F/a-Al₂O₃ at 7.2 F atoms nm⁻², surface Al atom (bonded to 2 O and F, and to Cl of the adsorbate; 1.6 Å below the adsorbate-free surface's top heavy atom) beside reacted BCl3 (split into BCl2 (on O) and Cl (on Al)), coverage 0.90 per nm²; PBEsol ΔSCF on r2SCAN+rVV10 geometries (remark: its lab check passed, but had no case like this; one small patch, and a learned potential made the glass; the surface is metastable, as it has a lower form; other products may be lower); Al 2p3/2 core-level shift with respect to the substrate line: 0.19 eV